{"compound": "Na2CeThTe4", "space_group": "P2/m, #10", "method": "r2SCAN+rVV10", "electric field gradient (EFG) V_zz at thorium nuclei [×10²¹ V/m²]": -2.27, "(V_xx − V_yy)/V_zz at the Th site": 0.35, "absolute value of the nuclear quadrupole coupling constant of thorium [MHz]": 171, "highest NQR transition frequency for Th [MHz]": 50.0}
{"compound": "CaMgNi", "space_group": "P-62m, #189", "method": "r2SCAN", "electric field gradient (EFG) V_zz at calcium nuclei [×10²¹ V/m²]": -0.81, "(V_xx − V_yy)/V_zz at the Ca site": 0.04, "absolute value of the nuclear quadrupole coupling constant of calcium [MHz]": 0.804, "highest NQR transition frequency for Ca [MHz]": 0.172, "electric field gradient (EFG) V_zz at magnesium nuclei [×10²¹ V/m²]": -0.63, "(V_xx − V_yy)/V_zz at the Mg site": 0.42}
{"compound": "BaReH9", "space_group": "P6_3/mmc, #194", "method": "r2SCAN", "electric field gradient (EFG) V_zz at barium nuclei [×10²¹ V/m²]": -3.04, "(V_xx − V_yy)/V_zz at the Ba site": 0.00, "absolute value of the nuclear quadrupole coupling constant of barium [MHz]": 17.4, "highest NQR transition frequency for Ba [MHz]": 8.68, "electric field gradient (EFG) V_zz at rhenium nuclei [×10²¹ V/m²]": 3.62, "(V_xx − V_yy)/V_zz at the Re site": 0.00}
{"compound": "BaSrCa2In2", "space_group": "P-3m1", "method": "r2SCAN", "electric field gradient (EFG) V_zz at indium nuclei [×10²¹ V/m²]": 9.99, "(V_xx − V_yy)/V_zz at the In site": 0.00, "absolute value of the nuclear quadrupole coupling constant of indium [MHz]": 187, "highest NQR transition frequency for In [MHz]": 31.1}
{"compound": "MgNb2O4", "space_group": "Pbcm, #57", "method": "r2SCAN", "electric field gradient (EFG) V_zz at magnesium nuclei [×10²¹ V/m²]": 1.20, "(V_xx − V_yy)/V_zz at the Mg site": 0.68, "absolute value of the nuclear quadrupole coupling constant of magnesium [MHz]": 5.77, "highest NQR transition frequency for Mg [MHz]": 1.61}
{"compound": "CaBiO2At", "space_group": "I4mm, #107", "method": "r2SCAN", "electric field gradient (EFG) V_zz at astatine nuclei [×10²¹ V/m²]": 15.6, "(V_xx − V_yy)/V_zz at the At site": 0.00}
{"compound": "C24H20Cl2N4", "space_group": "P-1, #2", "method": "r2SCAN+rVV10", "electric field gradient (EFG) V_zz at chlorine nuclei [×10²¹ V/m²]": 33.7, "(V_xx − V_yy)/V_zz at the Cl site": 0.20, "absolute value of the nuclear quadrupole coupling constant of chlorine [MHz]": 66.6, "highest NQR transition frequency for Cl [MHz]": 33.5}
{"compound": "ZrPtGa2", "space_group": "Cmcm, #63", "method": "r2SCAN", "electric field gradient (EFG) V_zz at zirconium nuclei [×10²¹ V/m²]": -4.21, "(V_xx − V_yy)/V_zz at the Zr site": 0.60, "absolute value of the nuclear quadrupole coupling constant of zirconium [MHz]": 17.9, "highest NQR transition frequency for Zr [MHz]": 5.06, "electric field gradient (EFG) V_zz at gallium nuclei [×10²¹ V/m²]": 2.80, "(V_xx − V_yy)/V_zz at the Ga site": 0.44}
{"compound": "CuAlCr4S8", "space_group": "F-43m, #216", "method": "r2SCAN", "electric field gradient (EFG) V_zz at copper nuclei [×10²¹ V/m²]": 0.048, "(V_xx − V_yy)/V_zz at the Cu site": 0.00, "absolute value of the nuclear quadrupole coupling constant of copper [MHz]": 0.256, "highest NQR transition frequency for Cu [MHz]": 0.128, "electric field gradient (EFG) V_zz at aluminum nuclei [×10²¹ V/m²]": 0.096, "(V_xx − V_yy)/V_zz at the Al site": 0.00}
{"compound": "Ba2CeThO6", "space_group": "P2_1/c, #14", "method": "r2SCAN", "electric field gradient (EFG) V_zz at barium nuclei [×10²¹ V/m²]": -8.80, "(V_xx − V_yy)/V_zz at the Ba site": 0.08, "absolute value of the nuclear quadrupole coupling constant of barium [MHz]": 50.2, "highest NQR transition frequency for Ba [MHz]": 25.1, "electric field gradient (EFG) V_zz at cerium nuclei [×10²¹ V/m²]": 3.54, "(V_xx − V_yy)/V_zz at the Ce site": 0.78}
{"compound": "Ag4Zn2Al5", "space_group": "C2/m, #12", "method": "r2SCAN", "electric field gradient (EFG) V_zz at zinc nuclei [×10²¹ V/m²]": 1.93, "(V_xx − V_yy)/V_zz at the Zn site": 0.36, "absolute value of the nuclear quadrupole coupling constant of zinc [MHz]": 5.70, "highest NQR transition frequency for Zn [MHz]": 1.67}
{"compound": "La2MnIr4Si3", "space_group": "P-4m2, #115", "method": "r2SCAN", "electric field gradient (EFG) V_zz at lanthanum nuclei [×10²¹ V/m²]": -5.01, "(V_xx − V_yy)/V_zz at the La site": 0.76, "absolute value of the nuclear quadrupole coupling constant of lanthanum [MHz]": 24.9, "highest NQR transition frequency for La [MHz]": 5.01, "electric field gradient (EFG) V_zz at manganese nuclei [×10²¹ V/m²]": 2.64, "(V_xx − V_yy)/V_zz at the Mn site": 0.00}
{"compound": "Na2USn2S6", "space_group": "C2/m, #12", "method": "r2SCAN+rVV10", "electric field gradient (EFG) V_zz at sodium nuclei [×10²¹ V/m²]": 0.161, "(V_xx − V_yy)/V_zz at the Na site": 0.64, "absolute value of the nuclear quadrupole coupling constant of sodium [MHz]": 0.405, "highest NQR transition frequency for Na [MHz]": 0.216, "electric field gradient (EFG) V_zz at tin nuclei [×10²¹ V/m²]": 4.00, "(V_xx − V_yy)/V_zz at the Sn site": 0.03}
{"compound": "LiTl2AgTe2", "space_group": "Ibam, #72", "method": "r2SCAN+rVV10", "electric field gradient (EFG) V_zz at lithium nuclei [×10²¹ V/m²]": -0.014, "(V_xx − V_yy)/V_zz at the Li site": 0.22, "absolute value of the nuclear quadrupole coupling constant of lithium [MHz]": 0.013, "highest NQR transition frequency for Li [MHz]": 0.007, "electric field gradient (EFG) V_zz at thallium nuclei [×10²¹ V/m²]": 3.37, "(V_xx − V_yy)/V_zz at the Tl site": 0.08}
{"compound": "MgZrGa2", "space_group": "P4/mmm, #123", "method": "r2SCAN", "electric field gradient (EFG) V_zz at magnesium nuclei [×10²¹ V/m²]": 1.45, "(V_xx − V_yy)/V_zz at the Mg site": 0.00, "absolute value of the nuclear quadrupole coupling constant of magnesium [MHz]": 6.98, "highest NQR transition frequency for Mg [MHz]": 2.09, "electric field gradient (EFG) V_zz at zirconium nuclei [×10²¹ V/m²]": -1.15, "(V_xx − V_yy)/V_zz at the Zr site": 0.00}
{"compound": "Cu2GeSiAs4", "space_group": "I-4", "method": "r2SCAN", "electric field gradient (EFG) V_zz at arsenic nuclei [×10²¹ V/m²]": 11.8, "(V_xx − V_yy)/V_zz at the As site": 0.96, "absolute value of the nuclear quadrupole coupling constant of arsenic [MHz]": 88.8, "highest NQR transition frequency for As [MHz]": 50.8}
{"compound": "La6FeNiIn2", "space_group": "I4mm, #107", "method": "r2SCAN", "electric field gradient (EFG) V_zz at indium nuclei [×10²¹ V/m²]": -1.03, "(V_xx − V_yy)/V_zz at the In site": 0.90, "absolute value of the nuclear quadrupole coupling constant of indium [MHz]": 19.3, "highest NQR transition frequency for In [MHz]": 2.99}
{"compound": "Cu2SiTe2Se", "space_group": "Cmc2_1, #36", "method": "r2SCAN", "electric field gradient (EFG) V_zz at tellurium nuclei [×10²¹ V/m²]": 45.1, "(V_xx − V_yy)/V_zz at the Te site": 0.05, "electric field gradient (EFG) V_zz at selenium nuclei [×10²¹ V/m²]": -26.0, "(V_xx − V_yy)/V_zz at the Se site": 0.75}
{"compound": "YbMnSi", "space_group": "Pnma, #62", "method": "r2SCAN", "electric field gradient (EFG) V_zz at manganese nuclei [×10²¹ V/m²]": 1.50, "(V_xx − V_yy)/V_zz at the Mn site": 0.95, "absolute value of the nuclear quadrupole coupling constant of manganese [MHz]": 12.0, "highest NQR transition frequency for Mn [MHz]": 3.19, "electric field gradient (EFG) V_zz at silicon nuclei [×10²¹ V/m²]": 1.37, "(V_xx − V_yy)/V_zz at the Si site": 0.46}
{"compound": "InHfS2", "space_group": "P3m1, #156", "method": "r2SCAN+rVV10", "electric field gradient (EFG) V_zz at indium nuclei [×10²¹ V/m²]": 11.5, "(V_xx − V_yy)/V_zz at the In site": 0.00, "absolute value of the nuclear quadrupole coupling constant of indium [MHz]": 215, "highest NQR transition frequency for In [MHz]": 35.9, "electric field gradient (EFG) V_zz at hafnium nuclei [×10²¹ V/m²]": -6.11, "(V_xx − V_yy)/V_zz at the Hf site": 0.00}
{"compound": "RaFeN3", "space_group": "Cmcm, #63", "method": "r2SCAN", "electric field gradient (EFG) V_zz at radium nuclei [×10²¹ V/m²]": -7.86, "(V_xx − V_yy)/V_zz at the Ra site": 0.13, "electric field gradient (EFG) V_zz at iron nuclei [×10²¹ V/m²]": -4.34, "(V_xx − V_yy)/V_zz at the Fe site": 0.04}
{"compound": "KLiHfTe3", "space_group": "P2_1/m, #11", "method": "r2SCAN+rVV10", "electric field gradient (EFG) V_zz at potassium nuclei [×10²¹ V/m²]": -0.44, "(V_xx − V_yy)/V_zz at the K site": 0.85, "absolute value of the nuclear quadrupole coupling constant of potassium [MHz]": 0.649, "highest NQR transition frequency for K [MHz]": 0.362, "electric field gradient (EFG) V_zz at lithium nuclei [×10²¹ V/m²]": 0.021, "(V_xx − V_yy)/V_zz at the Li site": 0.31}
{"compound": "CsK2B4PO10", "space_group": "P-1, #2", "method": "r2SCAN", "electric field gradient (EFG) V_zz at cesium nuclei [×10²¹ V/m²]": 8.30, "(V_xx − V_yy)/V_zz at the Cs site": 0.93, "absolute value of the nuclear quadrupole coupling constant of cesium [MHz]": 0.688, "highest NQR transition frequency for Cs [MHz]": 0.134, "electric field gradient (EFG) V_zz at phosphorus nuclei [×10²¹ V/m²]": 4.37, "(V_xx − V_yy)/V_zz at the P site": 0.82}
{"compound": "Ba5Sn2P6", "space_group": "Pbam, #55", "method": "r2SCAN+rVV10", "electric field gradient (EFG) V_zz at tin nuclei [×10²¹ V/m²]": -7.26, "(V_xx − V_yy)/V_zz at the Sn site": 0.58}
{"compound": "Ti10Sn6B", "space_group": "P-31m, #162", "method": "r2SCAN", "electric field gradient (EFG) V_zz at tin nuclei [×10²¹ V/m²]": -13.4, "(V_xx − V_yy)/V_zz at the Sn site": 0.93, "electric field gradient (EFG) V_zz at boron nuclei [×10²¹ V/m²]": -0.27, "(V_xx − V_yy)/V_zz at the B site": 0.00, "absolute value of the nuclear quadrupole coupling constant of boron [MHz]": 0.269, "highest NQR transition frequency for B [MHz]": 0.135}
{"compound": "Mg4RhIrIn2", "space_group": "P-6m2, #187", "method": "r2SCAN", "electric field gradient (EFG) V_zz at rhodium nuclei [×10²¹ V/m²]": 3.68, "(V_xx − V_yy)/V_zz at the Rh site": 0.00}
{"compound": "CaFe2Al10", "space_group": "Cmcm, #63", "method": "r2SCAN", "electric field gradient (EFG) V_zz at calcium nuclei [×10²¹ V/m²]": -0.15, "(V_xx − V_yy)/V_zz at the Ca site": 0.99, "absolute value of the nuclear quadrupole coupling constant of calcium [MHz]": 0.148, "highest NQR transition frequency for Ca [MHz]": 0.028, "electric field gradient (EFG) V_zz at iron nuclei [×10²¹ V/m²]": -1.99, "(V_xx − V_yy)/V_zz at the Fe site": 0.91}
{"compound": "CaEu2Cu2O6", "space_group": "C2/c, #15", "method": "r2SCAN+U", "electric field gradient (EFG) V_zz at calcium nuclei [×10²¹ V/m²]": 4.30, "(V_xx − V_yy)/V_zz at the Ca site": 0.63, "absolute value of the nuclear quadrupole coupling constant of calcium [MHz]": 4.24, "highest NQR transition frequency for Ca [MHz]": 0.871, "electric field gradient (EFG) V_zz at copper nuclei [×10²¹ V/m²]": -9.36, "(V_xx − V_yy)/V_zz at the Cu site": 0.26}
{"compound": "Ba2WF8", "space_group": "C2/m, #12", "method": "r2SCAN+U", "electric field gradient (EFG) V_zz at barium nuclei [×10²¹ V/m²]": 11.3, "(V_xx − V_yy)/V_zz at the Ba site": 0.04, "absolute value of the nuclear quadrupole coupling constant of barium [MHz]": 64.5, "highest NQR transition frequency for Ba [MHz]": 32.2, "electric field gradient (EFG) V_zz at tungsten nuclei [×10²¹ V/m²]": 24.2, "(V_xx − V_yy)/V_zz at the W site": 0.90}
{"compound": "La2Mg16Bi", "space_group": "R3m", "method": "r2SCAN", "electric field gradient (EFG) V_zz at bismuth nuclei [×10²¹ V/m²]": -36.3, "(V_xx − V_yy)/V_zz at the Bi site": 0.00, "absolute value of the nuclear quadrupole coupling constant of bismuth [MHz]": 371, "highest NQR transition frequency for Bi [MHz]": 61.8}
{"compound": "YW2Fe10", "space_group": "Immm, #71", "method": "r2SCAN", "electric field gradient (EFG) V_zz at yttrium nuclei [×10²¹ V/m²]": -1.02, "(V_xx − V_yy)/V_zz at the Y site": 0.87, "electric field gradient (EFG) V_zz at tungsten nuclei [×10²¹ V/m²]": -8.36, "(V_xx − V_yy)/V_zz at the W site": 0.31}
{"compound": "C17H15ClO3S", "space_group": "P-1", "method": "r2SCAN+rVV10", "electric field gradient (EFG) V_zz at sulfur nuclei [×10²¹ V/m²]": 1.59, "(V_xx − V_yy)/V_zz at the S site": 0.34, "absolute value of the nuclear quadrupole coupling constant of sulfur [MHz]": 2.67, "highest NQR transition frequency for S [MHz]": 1.36, "electric field gradient (EFG) V_zz at chlorine nuclei [×10²¹ V/m²]": 34.6, "(V_xx − V_yy)/V_zz at the Cl site": 0.08}